DFT results

| compound | space group | case | theory | remark | result |
|---|---|---|---|---|---|
| B₂Ti | P6/mmm | vacancy-mediated Ag diffusion, on Ti's site, paired with a vacancy of Ti | PBEsol on r2SCAN geometries | not checked against measurements; activation energies built on it missed their lab check | activation energy for migration within the (001) plane 5.34 eV; upper bound on the barrier to 3D long-range migration, E_m 8.90 eV; highest saddle-point energy for solute jumps, relative to the most stable solute–vacancy pair 1.27 eV |
| one excess Tl atom in organosilicate low-k dielectric (SiCOH) with 1/4 of bridges as CH₂ | - | mean over cells' lowest sites | HSE06 on r2SCAN geometries | not checked against measurements; the glass is a bond-switching model; a charge between them is left out, as it didn't stay on the guest | (+3/+1) transition level above the valence band 0.57 eV |
| amorphous Si₂N₂O functionalized with NH₂ at 1.7/nm², OH at 3.4/nm² and NH at 3.4/nm² | - | bis(ethylcyclopentadienyl)ruthenium adsorbed, 1.18 nm² cell, gas at 10 Pa | transition-state theory on optB88-vdW//r2SCAN+rVV10 | not checked against measurements; one patch of a glass that a learned potential made; the slab has a lower form | log10(equilibrium coverage) of the molecularly adsorbed species at 250 °C, as a fraction of sites and with reactions neglected -3.5 |
| gas-phase reaction HfCp2Me2 + NH3 → HfCp2Me(NH2) + CH4 | - | - | PBE0-D3(BJ) | not checked against measurements | reaction enthalpy at 298 K -104.0 kJ/mol; entropy change of the reaction at 298 K and 1 bar -13 J/(mol K) |
| Ag_4 on monolayer h-BN | - | lowest form found, unreacted with the surface | HSE06+D3(BJ)//r2SCAN+rVV10 | the same calculation in r2SCAN+rVV10 missed its lab check | average adatom–adatom binding energy per atom of the cluster, isolated-adatom reference (positive = attractive) 1.08 eV; E_b = (E_slab + n E_atom − E_cluster/slab)/n 1.31 eV; energy required to break up into separate 2- and 2-atom clusters on the surface 1.09 eV |
| clean Si₀.₅Ge₀.₅(100)-p(2×2) with buckled dimers | - | reaction PH2(tBu) → PH(tBu)* + H* (PH2(tBu) = (tert-butyl)phosphine), 1.22 nm² cell, gas at 10 Pa | transition-state theory on r2SCAN+rVV10 | this method missed its lab check on sticking probabilities; a lower path may exist; one random arrangement of the alloy; the product can fall back, so it assumes a further step that takes 1 s | base-10 logarithm of the per-site net rate in s⁻¹ at 150 °C, assuming no competing reactions 2.8; base-10 logarithm of the per-site net rate in s⁻¹ at 250 °C, assuming no competing reactions 2.3; base-10 logarithm of the per-site net rate in s⁻¹ at 350 °C, assuming no competing reactions 1.8; base-10 logarithm of the per-site net rate in s⁻¹ at 450 °C, assuming no competing reactions 0.2 |
| Al | Fm-3m | - | PBEsol on rescaled r2SCAN geometries | not checked against measurements | bulk Sharvin conductance per unit area in the [100] direction at 300 K 1.55 ×10¹⁵ S/m² |
| OH-terminated amorphous HfO₂ (6.7 OH nm⁻²) | - | methoxo(methyl)bis(methylcyclopentadienyl)hafnium adsorbed on a full inhibitor layer of acetic acid (bound by AcOH + OH* → C2H3O2* + H2O; 6.7 per nm²), less one molecule per cell,, 1.19 nm² cell | optB88-vdW//r2SCAN+rVV10 | not checked against measurements; one patch of a glass that a learned potential made | molecular E_ads, negative for exothermic adsorption -1.04 eV |
| aqueous [Cr(OH)₂(H₂O)₃] complex | - | square pyramidal, quintet | B3LYP-D4/C-PCM with no outer waters | - | d(Cr–OH) 1.988 Å; shortest Cr–O_w bond distance 2.113 Å; longest Cr–water bond distance 2.486 Å |
| Pt2 cluster on Ru(0001) | - | lowest form found, unreacted with the surface | PBEsol | the same calculation in r2SCAN+rVV10 missed its lab check | average adatom–adatom binding energy per atom of the cluster, isolated-adatom reference (positive = attractive) 0.15 eV; single-atom removal energy, referenced to an isolated adatom on the surface 0.31 eV; formation energy per metal atom (reference: bulk metal) 0.43 eV |
| amorphous ternary oxide containing gallium and zinc in a mole ratio of 1 to 1 | - | O atom (neighbours Ga at 1.92 Å (which has 4 O), Ga at 1.95 Å (4 O), Zn at 2.03 Å (4 O), Zn at 2.10 Å (4 O); 3.13 Å from the defect) at an O vacancy (charge +1; the missing O was bonded to 2 Ga and 1 Zn; nearest metals Ga at 1.8 Å, Zn at 2.0 Å, Ga at 2.7 Å, Ga at 3.5 Å and Ga at 3.6 Å) | HSE06 on r2SCAN geometries | a learned potential made the glass; this form is never the stable one in HSE06 | s contribution to the local spin moment in the PAW sphere 0.004 electrons; on-site p spin magnetisation within the PAW radius 0.044 electrons |
| the gas-phase addition RuO4 + SiH4 → RuO2(SiH3O)(OH) | - | - | PBE0-D3(BJ)//ωB97X-D3(BJ) | not checked against measurements | activation enthalpy at 298 K relative to the separated reactants on the singlet surface 18.8 kJ/mol |
| Si-centred dangling bond with O₂Si back-bonds near the interface of SiO₂ on Si(001), model #2 | - | 0.9 Å into the amorphous SiO2 from interface 1 | HISS | one site in one model; one charge is only metastable; a nearby site is lower; a lower state of another sort isn't counted; the same calculation in HSE06 missed its lab check | E_t − E_v (0/-1), Si 1.68 eV |
| amorphous InGaZnO4 of low density (5.24 g/cm³) | - | O atom (bonded to 1 In, 2 Ga and 1 Zn at 1.85 to 2.34 Å), defect-free, quenched sample 3 | r2SCAN with semicore states | such values missed their lab check; a learned potential made the glass | ¹⁷O C_Q 3.39 MHz |
| P-doped silica glass (PSG, atomic P/Si = 1/8, Si₃₂P₄O₇₄ supercell) | - | one Kr atom, at one cell's bottleneck, in a ring of 9 Si, 1 P and 10 O atoms, centred 2.29 Å from the nearest atom of the undisturbed glass, closest contact Kr to O 2.78 Å, at the transition state | r2SCAN+rVV10 | the glass is a bond-switching model | highest harmonic frequency of the guest (host atoms fixed) 180 cm⁻¹; 2nd largest harmonic wavenumber of the guest species with the host immobilized 110 cm⁻¹ |
| hydroxylated beta-Ga₂O₃ (010) surface with 5.8 terminal and 5.8 bridging OH groups per square nanometre | - | reaction O-H* + GaEt3 → O-GaEt2* + C2H6 (first ligand exchange), 1.37 nm² cell | rev-vdW-DF2//r2SCAN+rVV10 | not checked against measurements | E_ads of the unreacted molecule (negative = bound) -1.05 eV; reaction energy from separated reactants to separated products -1.50 eV; reaction energy at the most stable site found, from separated reactants to separated products -1.94 eV; E_rxn with the gaseous product still adsorbed, relative to the separated reactants -1.71 eV; E_des (product) 0.22 eV |